First-principles data

compound  space group  theory  short-wavelength phase-matching limit of the SHG output [nm]  Δn(1064 nm)  SHG walk-off angle (best PM direction, 1064 nm fundamental) [degrees]
Zr$_3$GeO$_8$  I$\bar{4}$2m  crystal optics for second-harmonic generation (r²SCAN's bands, shifted to HSE06's gap)  359  0.076  2.2